rVV10 run on monoclinic As4Se5 (P2_1/m, monoclinic) finished: ⟨dNN⟩ (Se site, 2-fold coordination) = 2.465 Å